Simulation summary

Within r²SCAN, tetragonal PtAu₂Zn₃ in P4/mmm is found to have a cell volume per atom of 15.2 Å^3/atom. Within r²SCAN, AgPtF6 in P-1 is found to have a C44 of 22.6 GPa, a C55 of 16.2 GPa, a C66 of 15.0 GPa, a C14 of 11.2 GPa, a C15 of 8.0 GPa and a C16 of -0.4 GPa.